Calculated properties

At the r2SCAN level, alpha″-Fe$_8$N shows a maximum atomic magnetic moment μ$_{max}$ of 3.02 μ_B, a magnetisation μ$_{0M}$ of 2.43 T and a modulus of the electron spin polarization P(E$_F$) of 39 %. Experiment gives it an ordered moment of 2.8 μB (α'', powder, for Fe, 298 K, average over Fe sites, approximate, neutron diffraction) and a saturation magnetisation of 2.3 T (α'', 4.2 K).
According to phonons alone in r2SCAN, at 300 K, orthorhombic Nb$_2$Rh$_5$ in Cmmm, no. 65 (spin-orbit: if heavy) has a resistivity due to phonon scattering at 300 K, calculated with the r2SCAN functional and any correction for spin-orbit interaction of 20.46 μΩ cm and a r2SCAN electron mean free path at 300 K, including any spin-orbit correction of 8.1 nm.
According to r2SCAN with the coupling to phonons, monoclinic Hf$_6$CN$_5$ in C2/m, no. 12 has a linear specific heat coefficient at the r2SCAN level of 11.34 mJ/(mol K²).
At the r2SCAN+rVV10 level, monoclinic AuCrTe$_4$ in P2/m, no. 10 shows a mass per unit volume of 7.59 g/cm³, a formation energy ΔE$_{cp}$ relative to the most competing phases of -23 meV atom⁻¹, a cohesive energy of the solid of 3.18 eV atom⁻¹ and a density of states at the Fermi energy of 0.07 per eV per atom.